Simulation summary

non-crystalline Ta2O5 carrying 4.7 OH per nm² of surface, Al atom (in AlCl; bonded to Cl, and to 3 O of the surface) of the adsorbed product of the step O-H* + O-AlMeCl* → (O)2AlCl* + CH4 (earlier: AlMe2Cl monomer binds at O-H and loses Me as CH4), coverage 0.79 per nm² by r2SCAN+rVV10 (remark: one small patch, and a learned potential made the glass; the surface is metastable, as it has a lower form; the product may have lower forms) => length of the Al–Cl bond 2.11 Å, length of the shortest bond from aluminum to surface oxygen 1.75 Å, maximum Al–O bond distance to the substrate 1.79 Å, height along the surface normal, measured from the adsorbate-free slab's topmost heavy atom -0.5 Å